Simulation summary

According to PET-MAD-S 1.6 (machine-learned potential), Cd3Zn3S2Se4 in Pm has a shear modulus (Hill average) of 21.20 GPa, a Young's modulus (Hill average) of 56.55 GPa, a Poisson's ratio (Hill average) of 0.334, a longitudinal speed of sound in a polycrystal of 4.059 km/s, a transverse speed of sound in a polycrystal of 2.028 km/s and an elastic Debye temperature of 233.2 K.

At the rVV10 level, monoclinic C₉H₁₄I₆N₂O₄ in P2₁, #4 shows a density of 3.196 g/cm³, a mean distance to the nearest neighbour of 1.337 Å, a lattice constant a of 6.576 Å, a lattice constant b of 18.44 Å, a lattice constant c of 8.600 Å and a β of the conventional cell of 103.6 °.

According to HSE06+D3(BJ), SnNBr in R-3m has a calculated band gap of 1.8 eV.

At the DFT-r2SCAN level, rhombohedral In₄BPSb₄ in R3m, #160 shows a density of states within about 0.2 eV of the Fermi level of 0.116 states/eV per atom.